DFT results

- Mg3H2Cl4 (space group #139), (100) surface, t_film = 3.6 Å: PET-OMat-S (machine-learned potential) specific surface energy 0.27 J m-2
- Ta2VC3 (space group #71), (001) surface, t_film = 14.0 Å: DFT-PBE specific surface energy 3.46 J m-2
- GeSiC2 (space group #160), (11-20) surface, t_film = 9.5 Å: PET-OMAD-S (machine-learned potential) specific surface energy 2.07 J m-2
- BiSb (space group #160), (11-20) surface, t_film = 8.9 Å: DFT-PBEsol specific surface energy 0.38 J m-2
- LiC (space group #71), (010) surface, t_film = 7.2 Å: PBEsol+D3 (remark: doubtful: it includes the strain energy of another functional's geometry) specific surface energy 1.18 J m-2
- Hf4CP4 (space group #139), (100) surface, t_film = 9.1 Å: DFT-PBEsol specific surface energy 0.89 J m-2
- HfWN2 (space group #187), (11-20) surface, t_film = 7.4 Å: DFT-PBE specific surface energy 2.33 J m-2
- anatase TiO2 (space group I41/amd), (110) surface, 4.0 Å film: DFT-PBEsol specific surface energy 1.59 J m-2; vs experiment: TiO2 (anatase, I41/amd): mean surface energy = 0.74 J/m² (anhydrous surface)
- Ga5NP3As (space group Imm2), (100) surface, 3.8 Å film: r2SCAN+D4 specific surface energy 0.77 J m-2
- NbMo (space group #141), (110) surface, t_film = 9.0 Å: DFT-PBE (remark: doubtful: it includes the strain energy of another functional's geometry) specific surface energy 2.59 J m-2
- GaAl4As5 (space group #82), (100) surface, t_film = 13.5 Å: PBE+D3 (remark: doubtful: it includes the strain energy of another functional's geometry) specific surface energy 1.37 J m-2
- P2Te3 (space group #62), (010) surface, t_film = 5.8 Å: DFT-PBE specific surface energy 0.21 J m-2